## CH3CH2CCH adsorbed on the Co/Si-terminated CoSi2(110) surface
rev-vdW-DF2 results
shortest adsorbate-to-substrate C–Si bond distance: 1.88 Å
shortest adsorbate-to-substrate C–Co bond distance: 2.07 Å
longest intra-adsorbate C-C bond length: 1.53 Å

## cyclo[CCHCHCHCHCH] adsorbed on Si-terminated tetragonal WSi2(112) precovered with 14.5 Si per nm², 1.24 nm² cell
rev-vdW-DF2 results
remark: the surface itself rearranges; the layer rearranges into a lower form than its reference; the search may have missed a lower arrangement of the layer
shortest adsorbate-to-substrate C–Si bond distance: 1.88 Å
longest intra-adsorbate C-C bond length: 1.41 Å